SrLa4Y3Te8 (R-3m)
functional: r²SCAN+rVV10
La 5d electron count per atom (filled states): 2.3
La 4f electron count per atom (filled states): 0.2
La 4f-band center vs. EF (occupied states): -1.99 eV
Y 4d electron count per atom (filled states): 2.2
Te 5s electron count per atom (filled states): 1.6
Te 5s-band center vs. EF (occupied states): -12.51 eV

PdAu2Sn3 (R-3c)
functional: r2SCAN
Sn 5p electron count per atom (filled states): 2.6
Sn 5p-band center vs. EF (occupied states): -3.38 eV

RhPt2Ge4 (R-3m)
functional: r2SCAN
Rh 4d electron count per atom (filled states): 8.4
Rh 4d-band center vs. EF (occupied states): -2.85 eV
Pt 5d electron count per atom (filled states): 8.9
Pt 5d-band center vs. EF (occupied states): -4.30 eV
Ge 4s electron count per atom (filled states): 1.5
Ge 4s-band center vs. EF (occupied states): -8.93 eV

GdPdAl (Pnma)
functional: r2SCAN
Al 3p electron count per atom (filled states): 2.2
Al 3p-band center vs. EF (occupied states): -2.67 eV

CaGdPt2 (P4/mmm)
functional: r2SCAN
Gd 5d electron count per atom (filled states): 2.2
Gd 5d-band center vs. EF (occupied states): -3.24 eV
Gd 4f electron count per atom (filled states): 7.1
Gd 4f-band center vs. EF (occupied states): -5.23 eV
Pt 5d electron count per atom (filled states): 9.2
Pt 5d-band center vs. EF (occupied states): -3.16 eV

AgAl (P-6m2)
functional: r2SCAN
Ag 4d electron count per atom (filled states): 9.8
Ag 4d-band center vs. EF (occupied states): -5.98 eV
Al 3p electron count per atom (filled states): 2.4
Al 3p-band center vs. EF (occupied states): -4.31 eV

Cu6SnWS8 (P-4m2)
functional: r2SCAN
Cu 3d electron count per atom (filled states): 9.7
Cu 3d-band center vs. EF (occupied states): -2.17 eV
Sn 5s electron count per atom (filled states): 1.2
Sn 5s-band center vs. EF (occupied states): -8.89 eV
Sn 5p electron count per atom (filled states): 2.0
W 5d electron count per atom (filled states): 4.7

Ca2RhIr3As4 (P-4m2)
functional: r2SCAN
As 4p electron count per atom (filled states): 3.7
As 4p-band center vs. EF (occupied states): -4.82 eV